DFT results

| compound | symmetry | theory | result |
|---|---|---|---|
| orthorhombic MnCr2VO8 | Cmmm, no. 65 | r2SCAN+U | quadrupole coupling size (Cr) 20.5 MHz; highest NQR line (Cr) 11.3 MHz; field gradient Vzz (V) -2.49 ×10²¹ V/m²; field gradient's asymmetry (V) 0.97; quadrupole coupling size (V) 3.14 MHz; highest NQR line (V) 0.604 MHz |
| tetragonal Ba2PdPt4Sn3 | P-4m2, no. 115 | r2SCAN | colour CIELAB (L*) 79; colour CIELAB (a*) -5; colour CIELAB (b*) 12; colour CIELAB (C*) 13 |
| triclinic Ce2AuP2O | P-1, no. 2 | r2SCAN shifted to the HSE06 gap | calculated onset above band gap 0.27 eV; onset of direct absorption at 10 per μm 0.76 eV; direct absorption at 589 nm 27 per μm; efficiency of an ideal solar cell 0.5 μm thick by direct absorption 7.4 % |
| orthorhombic KBeScTe3 | Cmcm, no. 63 | r2SCAN+rVV10 | energy of formation -1.1 eV/atom |